Calculated properties

Task: estimate the RPBE//r2SCAN+rVV10 result for the etch step *PdCl + *Cl → PdCl2(g) (the Pd is an adatom, and takes Cl from the terrace) on Cl-covered Pd(111) (3.8 Cl atoms per nm² on the terrace) (surface unit cell of 1.05 nm²) (remark: not checked against measurements; its electronic state is in doubt; the open-shell product is less sure; the saddle may be that of another motion).
Answer: maximum energy climb along the path through desorption, from any state to a later one 2.02 eV

Q: What does HSE06 (partly with r2SCAN force constants) + T-matrix and Boltzmann transport give for Hf-site Mn in m-hafnium dioxide (orientation-averaged, defect charge -2, spin moment 5 μ_B, concentration 1·10²⁰ cm⁻³, neglecting scattering by free electrons and holes) (remark: the same calculation in r2SCAN missed its lab check on dopants that give free carriers; the defect's scattering is probably a little low; leaves out scattering by the defect's spin or reorientation; the host's anharmonic force constants fit less well than usual)?
A: The reduction in lattice thermal conductivity at 300 K is 12 % and the extra thermal resistivity at T = 300 K is 10 m K/kW.

Q: What does DFT-r2SCAN give for Mg diffusion along the coincidence interface of Cu(111) with Ti(0001) (matched at 4:3 surface cells, rotated by 30°, Ti strained by -0.6% and -0.6%) (remark: this method missed its lab check; an idealized interface)?
A: The migration barrier of the Mg_Cu–V_Cu complex in the [-101] direction is 1.11 eV and the migration barrier of the Mg_Cu–V_Cu complex in the [1-21] direction is 1.11 eV.

Q: What does HISS give for a-InGaZnO (In:Ga:Zn = 2:3:1) with one O atom replaced by F (in place of an O atom that had two Ga neighbors at 1.84 and 1.85 Å and one In neighbor at 2.16 Å) (remark: a learned potential made the glass; not checked against measurements; one site in one model)?
A: The Fermi level, counted upwards from the conduction band minimum, at which the ion takes two electrons and parts into a neutral O vacancy and a distant ion (charge +1) is 0.20 eV.

Q: What does ωB97M-V/SMD//B3LYP-D4 with 12 explicit outer waters and a learned potential's vibrations give for the aqueous conversion of [Bi(CH3N5)(OH)2(H2O)3]⁺ (octahedral, singlet, ligand bound by 1 ring N, protonated at ring N) to [Bi(CH3N5)(OH)2(H2O)]⁺ (seesaw, singlet, ligand bound by 1 ring N, protonated at ring N) (balanced by liquid water; ligand, in any protonation state: 5-aminotetrazolate) (remark: not checked against measurements; unsure by about 10 kJ/mol)?
A: The standard Gibbs energy change at 25 °C is 10.0 kJ mol⁻¹.

Task: estimate the rev-vdW-DF2 result for the surface reaction CO2* → CO* + O* on NiSi (111), Ni/Si-terminated, carrying 8.6 CO per nm² beforehand (1.16 nm² surface supercell) (remark: this method missed its lab check on clean surfaces' barriers; the layer rearranges into a higher form than its reference, and a lower one may exist).
Answer: activation barrier relative to the adsorbed reactant 0.38 eV

Q: What does DFT-PBEsol give for Nb self-diffusion along the Σ3 (112)[1-10] symmetric tilt grain boundary in bcc Nb (remark: the same calculation in r2SCAN missed its lab check; may depend on the cell's width)?
A: The Nb SIA migration energy along [1-10] is 1.05 eV.

Q: What does PBEsol on HSE06 geometries give for Si-site Ge complexed with C-site B in 4H-carborundum [#186] (4H polytype, charge 0, spin 1/2, on the hexagonal site of Si and the quasi-cubic site of C, about C1 symmetry, nucleus: Si with 3 C at 1.87 to 1.90 Å and 1 B at 1.98 Å, 1.98 Å from the atom with the most spin) (remark: the isotropic part lacks core polarization)?
A: The A_iso(²⁹Si) is -23.4 MHz and the silicon-29 dipolar hyperfine coupling constant (A∥ − A_iso)/2 is -14.0 MHz.

Q: What does DFT-r2SCAN give for B-site Si complexed with N-site O in h-boron nitride [#194] (-2 charge state, lattice parameters fixed at experimental values) (remark: such values missed their lab check)?
A: The initial-state chemical shift of the nitrogen 1s binding energy for one atom 3.7 Å from the centre of the defect, referenced to the perfect lattice is -1.96 eV, the initial-state chemical shift of the nitrogen 1s binding energy for one atom 3.8 Å from the centre of the defect, referenced to the perfect lattice is -1.90 eV and the initial-state contribution to the N 1s XPS binding-energy shift from the pristine crystal, averaged over 2 atoms 3.9 Å from the defect centre is -2.12 eV.

Task: estimate the DD-RSH-CAM result for an Ar interstitial in 3R-molybdenum(IV) sulfide [#160] (remark: a lower state may be missing; this method missed its lab check).
Answer: only stable charge state q 0.00 e

Q: What does optB86b-vdW on r2SCAN geometries give for Ag migration by the vacancy mechanism in IrSi [Pnma] (on Ir's site, paired with a vacancy of Ir, axes b < a < c) (remark: not checked against measurements)?
A: The solute–vacancy binding enthalpy at 0 K (positive when the pair is bound) is 0.05 eV.

Q: What does r2SCAN-D4//ωB97X-D3(BJ) give for the gas-phase ligand exchange Cu(iPr-amd) + Al(N(CH3)2)3 → Cu(N(CH3)2) + Al(N(CH3)2)2(iPr-amd) (iPr-amd: N,N'-diisopropylacetamidinate) (remark: not checked against measurements)?
A: The ΔH of reaction at 298 K is -35.5 kJ mol⁻¹.

Q: What does rev-vdW-DF2 with HSE06 band edges give for an Ar interstitial in cubic scandium(III) oxide (chemical potentials referenced to the elemental phases) (remark: a lower state may be missing; not checked against measurements)?
A: The E_form (E_F at midgap) is 5.29 eV and the ground-state defect charge for E_F − E_V = E_g/2 is 0.00 e.

Q: What does DFT (LDA) give for Ti-doped monoclinic Hf0.75Zr0.25O2 (P21/c) with 3.12% of cation sites substituted (0 GPa, Hf23Zr8TiO64 quasirandom supercell, single configuration) (remark: not checked against measurements)?
A: The shortest edge length of the pseudo-cubic unit cell is 5.048 Å, the b_pc (a_pc ≤ b_pc ≤ c_pc) is 5.143 Å and the max(a_pc, b_pc, c_pc) is 5.215 Å.

Task: estimate the rev-vdW-DF2 result for Al(C2H5)2F adsorbed on Al-terminated D023-ZrAl3(110) (remark: some starts fell apart, so it may be short-lived).
Answer: d_min(Al_ads-Al_surf) 2.62 Å, shortest adsorbate-to-substrate Al–Zr bond distance 2.94 Å, shortest adsorbate-to-substrate C–Al bond distance 2.16 Å, shortest adsorbate-to-substrate F–Al bond distance 1.88 Å, maximum Al–C bond distance in the adsorbate 2.31 Å and intramolecular C–C bond length of the adsorbed species 1.53 Å

Task: estimate the r2SCAN with a full core hole result for an O atom (neighbours Ga at 1.83 Å (which has 3 O), Ga at 1.98 Å (5 O), Ga at 2.07 Å (5 O); 2.87 Å from the defect) at an O vacancy (charge 0; the missing O was bonded to 2 Ga and 1 Zn; nearest metals Ga at 1.5 Å, Ga at 1.6 Å, Zn at 1.6 Å, Zn at 3.7 Å and Ga at 3.8 Å) in amorphous Ga-Zn-O with Ga:Zn = 2:1 (remark: such values missed their lab check; a learned potential made the glass).
Answer: O K-edge onset energy relative to that of the same atom in the defect-free cell -0.75 eV and ΔE_centroid (O K-edge XAS, relative to the same atom without the defect) 0.03 eV

Q: What does DFT-HSE06 give for a Si vacancy defect complexed with Si-site P in zircon (ZrSiO4) (charge 0, spin 1/2, about Cs symmetry, nucleus: O with 1 O at 1.30 Å and 2 Zr at 2.15 to 2.85 Å, with the most spin, mean of 2 alike)?
A: The ¹⁷O A_iso is -42.8 MHz, the ¹⁷O anisotropic HFCC A_aniso (A∥ = A_iso + 2A_aniso) is -86.9 MHz, the ¹⁷O quadrupolar coupling constant C_Q is -13.6 MHz, the asymmetry parameter of the electric-field-gradient (EFG) tensor is 0.89, the atomic spin population (Voronoi partitioning) is 0.500 electrons and the s-projected spin magnetization within the atom's PAW sphere is 0.008 electrons.

Task: estimate the PW6B95-D3(BJ)//ωB97X-D3(BJ) result for the initial complex formed between RuCl2(CO)2 and H2O in the gas phase before the oxidative-addition step that yields RuH(OH)Cl2(CO)2 (spin singlet) (remark: not checked against measurements).
Answer: relative enthalpy at 298 K (vs. separated reactants) -104.6 kJ mol⁻¹

Task: estimate the DFT-HSE06 result for a Co interstitial complexed with C at a substitutional site in elemental silicon (Si) (total spin moment of 2 μB in the +1 charge state and 1 μB in the 0 charge state) (remark: the pair isn't bound at some charges).
Answer: ε(+/0) − E_v 0.55 eV and E_c − ε(+/0) 0.59 eV

Task: estimate the RPBE on rescaled r2SCAN geometries result for N_i migration in titanium monocarbide (TiC) [#225] (stable configuration: substitutional N on the C sublattice plus the ejected C atom) (remark: not checked against measurements; the lowest interstitial has a host atom off its site, which may take a high barrier to reach; in the undisturbed crystal it would dissolve less, bind to vacancies much more strongly and perhaps move faster).
Answer: migration barrier for 3D diffusion without ZPE correction 2.89 eV and ZPE-corrected 3D migration barrier (ZPE from r2SCAN) 2.88 eV

Q: What does ωB97M-V/C-PCM//B3LYP-D4 give for the wet-etch step in which HF2⁻(aq) cleaves the Zn-O bond of Zn(OH)(H2O)2-OZn(OH)(H2O)2 (a cluster standing in for IGZO, ITO or another oxide of In, Ga, Zn or Sn) (with 3 extra explicit water molecules and 1 M etchant, route where the new group first attaches to the metal) (remark: this method missed its lab check; includes the metal's uptake of water; the metal may hold too few waters; forms with a further bridge, which can be much lower, were left out)?
A: The Gibbs free energy of the first intermediate (bond intact, new non-water ligand on the metal) relative to the separated reactants at 25 °C is -42.0 kJ mol⁻¹, the free energy of the second transition state (formation of the Zn–F bond) relative to the isolated reactants at 25 °C is -19.0 kJ mol⁻¹, the ΔG of the second intermediate vs. separated reactants (bond intact, new ligand other than H2O on the metal, 25 °C) is -46.5 kJ mol⁻¹ and the Gibbs energy of the third transition state relative to the separated reactants (Zn-O forms and Zn-O breaks, 25 °C) is -6.4 kJ/mol.

Task: estimate the RPBE-D3//r2SCAN+rVV10 result for OH on fluorinated α-Al2O3(0001) with a terminal F coverage of 5.1 nm⁻² and a bridging F coverage of 5.1 nm⁻² (molecular adsorbate, areal density 0.73 nm⁻²) (remark: not checked against measurements).
Answer: binding energy to the surface (negative if bound) -0.88 eV

Q: What does r2SCAN + T-matrix and Boltzmann transport give for O-site C in zinc(II) oxide (ZnO) (C shifted off its lattice site (interstitial-like, adjacent vacancy), net defect charge +4, no phonon scattering by carriers, direction-averaged) (remark: this method missed its lab check on dopants that give free carriers; the defect's scattering is probably a little low; rough, as an atom is too loosely held to be harmonic)?
A: The defect density required to reduce the lattice thermal conductivity by 10% at 300 K is 1.8e+18 per cm³ and the defect density required to reduce the lattice thermal conductivity by 50% at 300 K is 2.8e+19 per cm³.

Q: What does LAK on r2SCAN geometries give for MgZnO2(Pmc21):In_Mg 12.5%, 2.6×10²¹ cm⁻³ (neutral dopants arranged periodically in an ordered alloy, fixed undoped r2SCAN cell, without spin-orbit interaction) (remark: not checked against measurements)?
A: The E_F relative to the CB edge (undoped host, rigid bands, equal number of added electrons) is 1.553 eV and the rigid-band DOS at E_F of the host at the same n-type carrier concentration is 3.4e+21 per eV per cm³.

Task: estimate the DFT-HSE06 result for a H interstitial complexed with S at a substitutional site in germanium (Ge) (lowest formation energy configuration for each q).
Answer: min eig(P_ij), elastic dipole tensor, q = +1, E_F − E_VBM = 0 (positive for expansion) 0.4 eV, P_2 (principal elastic dipole components ordered P_1 ≤ P_2 ≤ P_3, positive = expansive), q = +1, E_F = E_VBM 0.4 eV and P_max(q = +1, E_F = E_VBM), largest eigenvalue of the elastic dipole tensor (positive = expansion) 13.3 eV

Task: estimate the HISS result for three-coordinated Si bonded to one Ge, one O and one Si near the interface of HfO2/SiO2 on Si0.5Ge0.5(001) biaxially strained to Si (0.4 Å into the Si0.5Ge0.5 from interface 4, the lower (001) face of Si0.5Ge0.5 against SiO2, total charge 0, reaction: among the atoms of Si• + HF, a step that breaks Hf-F and forms Si-F) (remark: one path at one site in one model; the reactants have a lower arrangement; the products have a lower arrangement; not checked against measurements).
Answer: reaction energy 0.77 eV

Q: What does DD-r2SCAN + one-dimensional multiphonon theory with HSE06 coupling give for Al-site Cr in aluminium nitride (AlN) (total spin moment of 3 μB in the 0 charge state and 4 μB in the -1 charge state) (remark: such values missed their lab check badly, and real capture can be far faster)?
A: The electron trapping cross-section at 300 K, direct multiphonon mechanism, trap charge 0 before capture is 1.1e-22 cm².

Task: estimate the RPBE//rev-vdW-DF2 result for SiH3CH3* → CH3* + SiH3* on silicon-terminated C54-TiSi2(111) with 4.4 preadsorbed CH3CH(CH3)O/nm² (1.36 nm² surface supercell) (remark: not checked against measurements; the surface itself rearranges; the layer rearranges into a lower form than its reference; an adsorbed state may be short-lived; the layer rearranges into a higher form than its reference, and a lower one may exist; the layer has a lower arrangement that the search missed; the search may have missed a lower arrangement of the layer).
Answer: reaction energy with each species adsorbed separately 2.39 eV

Task: estimate the DFT-PBEsol result for a CuInP2S6-type monolayer of CuGaP2Se6 at the transition state of uniform reversal with its dipole like the polar form's (dipole aligned upward, vertical external field D/ε0, field positive when up, atoms frozen) (remark: not checked against measurements).
Answer: energy relative to its polar form at -2 V/nm 21.89 meV per 10-atom cell, energy relative to its polar form at -1 V/nm 26.51 meV per 10-atom cell, energy relative to its polar form at -0.4 V/nm 29.34 meV per 10-atom cell, energy relative to its polar form at 0 V/nm 31.26 meV per 10-atom cell, energy relative to its polar form at 0.4 V/nm 33.19 meV per 10-atom cell and energy relative to its polar form at 1 V/nm 36.14 meV per 10-atom cell

Q: What does DFT-r2SCAN give for an extra Ir atom in hydrogenated amorphous silicon, with 10% H (charge +1, Fermi level at mid-gap, mean over cells' lowest sites) (remark: not checked against measurements; a learned potential made the glass; the glass settled further in some cells)?
A: The dissolution energy relative to bulk Ir is -0.87 eV and the dissolution energy with respect to a free Ir atom is -7.97 eV.

Q: What does r2SCAN+rVV10//rev-vdW-DF2 give for Rh(hfac)(CO)2 adsorbed on Rh(111) precovered with 5.7 NH per nm² (1.57 nm² cell, hfac: hexafluoroacetylacetonate) (remark: the same calculation in rev-vdW-DF2 missed its lab check on clean surfaces; the slab's lower magnetic state isn't used)?
A: The ΔE_ads (negative for stable adsorption) is -3.36 eV and the adsorption energy difference from the bare surface (positive if weaker) is 0.90 eV.

Q: What does DFT-HSE06 give for O interstitial near the interface of noncrystalline SiO2 on noncrystalline InGaZnO4 (model 2) (site in a-SiO2 at 1.9 Å from interface no. 2, bound to 1 O in the +1 state and to 1 In plus 1 Si in the -2 state) (remark: one site in one model; includes a wider rearrangement of the stack; the defect moves or rebonds away from this site; not converged with the cell's size; this method missed its lab check)?
A: The effective correlation energy U for defect charge q = 0 is 0.67 eV and the effective correlation energy U for defect charge q = -1 is -0.94 eV.